Computed values

r²SCAN+U gives triclinic FeP2TeO8 in #2 an electron band mass of 2.40 mₑ.
r²SCAN+rVV10 gives C10H14Cu2N4O8 in P-1 a heat of formation of -0.47 eV/atom.
DFT (r2SCAN) gives hexagonal Ti4CuSnC2 in #187 a volume-normalized absorption cross section of a small nanosphere in water (400–700 nm) of 13 μm²/μm³ and a volume-normalized absorption cross section of a small nanosphere in water (700–1350 nm) of 6.4 μm²/μm³.
DFT (r2SCAN) gives cubic Nb6MoPt in #200 an intensity reflection coefficient at 450 nm of 62 %, an intensity reflection coefficient at 550 nm of 67 %, an intensity reflection coefficient at 633 nm of 69 % and an intensity reflection coefficient at 650 nm of 69 %.
DFT (r2SCAN) gives monoclinic Mg5Zn in #8 an elastic tensor component C46 of -0.6 GPa.
r²SCAN+rVV10 gives La4YTe5 in I4/mmm a lightness (L*) of 51, a colour parameter a* of 10, a b* value of 13 and a CIELAB chroma of 17.
r²SCAN+rVV10 predicts that monoclinic CsCu2AuS2 in #12 has a heat of formation of -0.58 eV/atom.
DFT (r2SCAN) gives trigonal TiTaC in #156 an Im ε_inter at ħω = 0.5 eV of 15, an Im ε_inter at ħω = 0.75 eV of 25, an Im ε_inter at ħω = 1 eV of 25, an Im ε_inter at ħω = 1.25 eV of 25, an Im ε_inter at ħω = 1.5 eV of 19 and an Im ε_inter at ħω = 2 eV of 19.
DFT (r2SCAN) gives tetragonal LaHfPt2Al in #119 a wavelength of the reflectance dip of 410 nm and a reflectivity at the dip of 37 %.
r²SCAN+rVV10 shifted to the HSE06 gap gives Bi3O2Se3 in I4/mmm a refractive index extrapolated to infinite wavelength of 3.67, an electronic dielectric constant of 13.4, an optical constant n at 589 nm of 4.19, a Δn (long-wavelength limit) of 0.770, a birefringence at a wavelength of 589 nm of 0.765 and an optical absorption edge at 1 μm⁻¹ (direct transitions only) of 1.28 eV.
DFT (r2SCAN) gives trigonal Ba3BiSb2O9 in #164 an average volume per atom of 15.6 Å3/atom.
DFT (r2SCAN) gives monoclinic La2Cu2Au in #12 an average volume per atom of 23.8 Å3/atom.